a-Si3N4 with 4.3 NH2/nm² and 4.3 NH/nm², reaction triazole → C2H2N3* + H* (by N-H scission, opening one of the surface's Si-N bonds; triazole = 1,2,4-triazole), supercell area 1.16 nm², p_gas = 10 Pa by transition-state theory on ωB97M-V//r2SCAN+rVV10 (remark: r2SCAN+rVV10 missed its lab check on sticking probabilities; a lower path may exist; an unconfirmed saddle; its edge-sharing tetrahedra may be unusually reactive; one patch of a glass that a learned potential made; the product can fall back, so it assumes a further step that takes 1 s; the slab has a lower form; with estimated vibrations) => log₁₀ of the net reaction rate per surface site (s⁻¹) at 150 °C, side reactions ignored -3.0, log₁₀ of the net reaction rate per surface site (s⁻¹) at 250 °C, side reactions ignored -5.0, log₁₀ of the net reaction rate per surface site (s⁻¹) at 350 °C, side reactions ignored -6.4, log₁₀ of the net reaction rate per surface site (s⁻¹) at 450 °C, side reactions ignored -7.4
HfO2:Sc (18.8 cat%) in the monoclinic P21/c phase with compensating V_O on 4.69% of sites, zero pressure, one Hf26Sc6O61 SQS by DFT-LDA => mean static dielectric constant at fixed strain 16.6, lowest principal low-frequency permittivity at constant strain, electronic plus ionic 14.3, intermediate principal static dielectric constant at constant strain 17.0, largest principal static dielectric constant at fixed strain 18.4
bare TiN(100), ordered monolayer of the phosphonic acid C10H6F17O3P (R-PO(OH)2 → RPO3* + H2, R = 1H,1H,2H,2H-perfluorodecyl) by optB88-vdW on rev-vdW-DF2 geometries (remark: not checked against measurements; a small difference, which magnifies errors) => ΔE per added molecule (2.80 → 3.20 molecules/nm², ΔE < 0 favorable) -4.3 eV, ΔE per added molecule (3.20 → 3.74 molecules/nm², ΔE < 0 favorable) -3.9 eV
reaction Rh(cod)(Cp)* → Rh(cyclo[CCHCHCHCH])(cod)* + H* on Rh(111) precovered with 1.3 (Cp) per nm², 1.57 nm² cell, cod: 1,5-cyclooctadiene by harmonic transition-state theory on optB88-vdW//rev-vdW-DF2 (remark: the same calculation in rev-vdW-DF2 missed its lab check on clean surfaces' barriers; may be too fast, as any rise to the separated fragments isn't counted) => log10(k1/s⁻¹), forward step, T = 200 °C 12.1, log10(k1/s⁻¹), forward step, T = 300 °C 12.2, log10(k1/s⁻¹), forward step, T = 400 °C 12.3
initially bare amorphous InGaZnO4, after adsorbing 12.0 HF per nm², removal of one surface atom as GaF3(g), 1.16 nm² cell by r2SCAN+rVV10 (remark: not checked against measurements; a rebuilt layer, which a real surface needn't reach; an upper bound; one patch of a glass that a learned potential made) => minimum removal energy over the sites sampled, any ligands coming from the surface 4.12 eV
GaAs (gallium(III) arsenide), C_As center, charge -1, Td symmetry, local vibrational mode: the only one, 3-fold degenerate by r2SCAN meta-GGA => KE(defect C)/KE(mode) 0.94
Al3Sc (scandium trialuminide) in Pm-3m, Zn diffusing by the vacancy mechanism, Al sublattice, paired with V_Al, rich limits at the elemental references or the onset of spontaneous vacancy formation, other compounds not considered by optB86b-vdW on r2SCAN geometries (remark: the same calculation in r2SCAN missed its lab check; diffusion in real samples may be far faster) => activation energy of diffusion with equilibrium vacancies, Al-rich 2.45 eV, activation energy of diffusion with equilibrium vacancies, Sc-rich 1.81 eV
polar orthorhombic (Pca21) ZrO2 with Ce on 6.25% of the cation sites, polar-phase (001) in-plane lattice, ε∥ = 0%, this phase in its lowest-energy epitaxial orientation, single quasirandom Zr30Ce2O64 supercell by GGA-PBEsol (remark: not checked against measurements) => theoretical electronic band gap (counting any defect levels) 2.1 eV